Calculated properties

Crystal & System & Functional & Remark & Calculated initial thin-slab band gap including surface states [eV] & Highest occupied orbital energy of the initial slab on the absolute vacuum scale [eV] & E_LUMO − E_vac of the slab before reaction [eV] & Calculated band gap E_g of the thin slab after reaction (surface states included, any gas-phase product removed) [eV] & E_HOMO − E_vac of the slab (after the step, any gaseous product desorbed) [eV] & Lowest unoccupied orbital energy ε_LUMO of the slab relative to E_vac (post-step, any volatile product removed) [eV] \\
\hline
(2×1)-reconstructed Si(100) surface with each dimer atom capped by a single H & etch step (*Si)2(*SiH)SiH + F2(g) → (*Si)(*SiH)SiHF + *SiF (F2 breaking the Si-Si back bond; biaxially strained by -2%), 1.14 nm² supercell & HSE06-D3(BJ)//r2SCAN+rVV10 & its k-points omit Γ, so the gap may be too wide & 2.12 & -5.30 & -3.18 & 2.13 & -5.62 & -3.49 \\